rev-vdW-DF2 predicts that ring opening of adsorbed cyclo[CCH(O)CHCHCHCH] to CHCHCHCHCCHO* on Ir(211) has a C–C separation in the transition state of the bond undergoing scission of 2.05 angstrom, an imaginary frequency of the transition state (magnitude, rigid slab) of 519 cm⁻¹, a net Bader charge of the adsorbate at the transition state of -0.62 e and a ΔE_ZPE‡ for the forward reaction of -0.06 eV.